We ran r2SCAN+rVV10 on a freestanding (001)-oriented monoclinic Hf0.5Zr0.5O2 (P21/c) thin film with a thickness of 8 cation layers (alternating Hf and Zr planes, 2 H2O adsorbed per 27 Å² cell on each surface) (remark: not checked against measurements; sensitive to the arrangement of H) and found that its average bond length d_avg of O coordinated to 2 metal atoms at the surface with higher E_vac is 2.04 Å, its Bader charge averaged over O atoms bound to 2 cations on the face of higher vacuum level is -1.28 e, its average bond length d_avg of O coordinated to 3 metal atoms at the surface with higher E_vac is 2.10 Å, its Bader charge averaged over O atoms bound to 3 cations on the face of higher vacuum level is -1.31 e, its average cation–OH bond length for OH coordinated to 2 cations on the higher-vacuum-level face is 2.19 Å and its ⟨q_Bader⟩ for OH coordinated by 2 cations on the higher-E_vac surface is -0.70 e.

When a freestanding (001)-oriented HfO2 thin film 6 cation layers thick, cut from the ferroelectric orthorhombic Pca2_1 phase (polar axis along c, under -1.5% biaxial strain, 1 OH⁻ adsorbed on the positive surface and 1 H⁺ on the negative surface per 25 Å² cell) is calculated with r2SCAN+rVV10 (remark: not checked against measurements), the mean bond distance from O to its 2 nearest-neighbor cations at the surface the polarization points toward is 1.98 Å, the mean Bader charge of 2-coordinate oxygen at the positively polarised face is -1.28 e, the mean bond distance from O to its 4 nearest-neighbor cations at the surface the polarization points toward is 2.18 Å, the mean Bader charge of 4-coordinate oxygen at the positively polarised face is -1.35 e, the average M–(μ_2-OH) bond length at the P+ surface is 2.21 Å and the average Bader charge of OH coordinated to 2 cations on the positively polarized surface is -0.70 e.